Simulation summary

Formula; Symmetry; System; Theory; Result
beta-Ge3N4; P63/m; (0001) surface, 7.8 Å film; DFT-PBE; surface energy 1.9 J m⁻²
Ta12GaGe3; No. 202; -; MACE-MPA-0 (machine-learned potential); "speed of sound (shear waves, polycrystal) 2.289 km s⁻¹; elastic Debye temperature θD 298.4 K"
tetragonal KHF2; -; (100) facet, thickness t = 11.2 Å; DFT-PBEsol; surface energy 0.2 J m⁻²
WSiC2; P3m1; -; DFT-PBEsol; electronic density of states near the Fermi level (within about 0.4 eV) 0.387 states/eV per atom